| formula | space group | method | remark | energy relative to the composition-weighted average of Hg₃SSe₂ and Hg₃STe₂ in their Cmc21 forms [meV/atom] |
|---|---|---|---|---|
| Hg₃STeSe | P2₁, monoclinic | CAM-B3LYP | doubtful: it includes the strain energy of another functional's geometry | 3.461 |